NiLiS₂ in I4̄2d / r2SCAN meta-GGA / V/N 18.6 Å³ per atom
Al₃Ni₂Th in P6/mmm / r2SCAN meta-GGA / computed E_gap 0.00 eV [observed: band gap = 0 eV (Haucke compound, a metal, no gap)]